Ba8RhAu2Zn [P2/m] by r²SCAN → quadrupole asymmetry parameter for zinc 0.65
Cu2ZrCa [P4/mmm] by r²SCAN → Néel temperature T_N 45 K, mean-field critical temperature 84 K, Weiss temperature 77 K, maximum spin wave speed c_max 4.8 km/s
IrFe3Ti2 [P63/mmc] by r2SCAN + spin-orbit coupling → magnetocrystalline anisotropy constant 0.98 MJ/m³, magnetic anisotropy ΔE 0.17 meV per magnetic atom, anisotropy field B_a 3.3 T, magnetic hardness parameter 1.49, BH_max limit 111 kJ/m³
SnZnMn4C2 [P-6m2] by r2SCAN + spin-orbit coupling → magnetocrystalline anisotropy constant 0.093 MJ/m³, magnetic anisotropy ΔE 0.014 meV per magnetic atom
GaPt2Ti2Sb [I-42d], electron carriers by HSE06 + spin-orbit coupling → Seebeck coefficient α for a doping density of 1e+18/cm³ at 600 K -744 uV/K, Seebeck coefficient α for a doping density of 1e+19/cm³ at 600 K -546 uV/K, Seebeck coefficient α for a doping density of 1e+20/cm³ at 600 K -350 uV/K, Seebeck coefficient α for a doping density of 1e+21/cm³ at 600 K -168 uV/K
bismuth selenide (Bi2Se3) [P21/m] by r2SCAN+rVV10 → per-axis rms displacement of Bi atoms from equilibrium at 298 K 0.120 angstrom, per-axis rms displacement of Se atoms from equilibrium at 298 K 0.114 angstrom
SiP2O7 [P63/m], V on Si's site by r2SCAN with HSE06 band edges → triple acceptor level (−2/−3) below E_c 0.31 eV
luberoite (Pt5Se4) by r²SCAN → lowest-energy plasmon 21.48 eV